DFT results

## trigonal Cd4Hg2S3Se3 (P-3m1)
RPBE results
remark: doubtful
density of states within about 0.4 eV of the Fermi level: 0.181 states/eV per atom

## hexagonal Zr10Al3As3 (P-62m)
GGA-PBEsol results
density of states within about 0.4 eV of the Fermi level: 0.587 states/eV per atom

## orthorhombic WMo2ReS8 (Pmm2), uniaxial strain ∥ [010]: +2.4%, transverse dimensions constant
rev-vdW-DF2 results
density of states within about 0.4 eV of the Fermi level: 0.236 states/eV per atom
energy relative to the unstrained cell: 1.127 meV/atom
uniaxial stress, positive in tension: 0.976 GPa

## monoclinic NiPdPt2Co4O8 (C2/m)
GGA-PBE results
density of states within about 0.4 eV of the Fermi level: 0.368 states/eV per atom
spin polarisation near the Fermi level: -1.59 %

## Mn2AuSi (P4/mmm)
GGA-PBEsol results
density of states within about 0.4 eV of the Fermi level: 0.684 states/eV per atom
largest spin moment on one atom: 2.295 μB

## NbVO4 (Pmn21), +2.25% uniaxial strain along [010]
r2SCAN+rVV10 results
density of states within about 0.4 eV of the Fermi level: 0.355 states/eV per atom
spin polarisation near the Fermi level: 81.97 %
largest spin moment on one atom: 1.739 μB

## tetragonal La2MoAl8 (P4/mmm)
GGA-PBE results
density of states within about 0.4 eV of the Fermi level: 0.609 states/eV per atom

## tetragonal Ba2YCu3O8 (P4/mmm)
WC results
density of states within about 0.4 eV of the Fermi level: 0.493 states/eV per atom

## orthorhombic LaPdFeGe2 (F222), (001) biaxial strain, ε∥ = -2.4%, ε⊥ = 0
GGA-PBE results
density of states within about 0.4 eV of the Fermi level: 0.759 states/eV per atom
largest spin moment on one atom: 1.958 μB

## ZnNi2O4 spinel, in the ferromagnetic phase
revPBE results
density of states within about 0.4 eV of the Fermi level: 0.512 states/eV per atom
spin polarisation near the Fermi level: 92.25 %
largest spin moment on one atom: 0.813 μB

## trigonal Ta2VN3 (P3), same cell size and shape as Ta2NbN3
r2SCAN meta-GGA results
density of states within about 0.4 eV of the Fermi level: 0.189 states/eV per atom

## orthorhombic Ta2CN (Pmmn)
GGA-PBEsol results
density of states within about 0.4 eV of the Fermi level: 0.367 states/eV per atom

## orthorhombic PdS2 (Pbca)
DFT-LDA results
remark: doubtful
density of states within about 0.4 eV of the Fermi level: 0.225 states/eV per atom

## monoclinic Ba2Sr2Sn3Si5 (Cm), -1% isotropic strain within the (001) plane
GGA-PBE results
density of states within about 0.4 eV of the Fermi level: 0.211 states/eV per atom
energy relative to the unstrained cell: 1.633 meV/atom
mean in-plane stress, positive in tension: -0.864 GPa

## orthorhombic TaNb3O8 (Pmmm), +0.5% isotropic strain within the (001) plane
r2SCAN meta-GGA results
density of states within about 0.4 eV of the Fermi level: 0.438 states/eV per atom
energy relative to the unstrained cell: 1.016 meV/atom
mean in-plane stress, positive in tension: 2.912 GPa

## hexagonal LaFe3Si2 (P6/mmm), alternating spin-up and spin-down (0001) planes
DFT-LDA results
density of states within about 0.4 eV of the Fermi level: 1.018 states/eV per atom
largest spin moment on one atom: 1.334 μB